Simulation summary

| compound | space group | method | vt (polycrystal) [km/s] | θD from the mean sound velocity [K] |
|---|---|---|---|---|
| strontium hafnium zirconium oxide Sr2Hf2ZrO8 | C2/m | MACE-MPA-0 (machine-learned potential) | 2.614 | 348.5 |
| SrCa3Cl4Br4 | Cm | SevenNet-l3i5 (machine-learned potential) | 1.762 | 187.0 |
| calcium magnesium zinc oxide Ca4MgZnO6 | C2/m | PBEsol | 4.071 | 588.2 |
| Ag4TiGeS6 | P1 | PET-OMAD-S (machine-learned potential) | 1.624 | 196.8 |
| LiCuZn2 intermetallic | Immm | PBEsol | 2.374 | 340.3 |
| Na3La3S3Te2Se | Cm | HISS | 2.119 | 228.5 |
| Mn2FeNi9 intermetallic | P-3m1 | PBEsol | 3.496 | 525.5 |
| Sc6BiSbPS3 | C2 | PET-OMAD-S (machine-learned potential) | 3.090 | 377.5 |
| rubidium potassium copper oxide RbK3Cu4O4 | Imm2 | MACE-MPA-0 (machine-learned potential) | 1.615 | 191.1 |
| Ti10AlGa intermetallic | C2/m | PET-OMat-S (machine-learned potential) | 2.809 | 366.3 |
| lanthanum yttrium selenide LaY3Se6 | Fdd2 | PET-OMAD-S (machine-learned potential) | 1.917 | 206.5 |
| hafnium zirconium nickel sulfide HfZrNiS4 | Cm | MACE-MPA-0+D3(BJ) (machine-learned potential) | 2.755 | 346.1 |
| InAl3As2Sb2 | R3m | LDA | 2.686 | 298.0 |
| Cd2Zn4TeSSe4 | P1 | Stillinger-Weber (force field) | 2.444 | 278.4 |
| indium gallium aluminum phosphide InGa3Al4P8 | R3m | PBEsol | 3.677 | 442.0 |
| CdHg4Se2STe2 | Cm | Stillinger-Weber (force field) | 1.550 | 167.4 |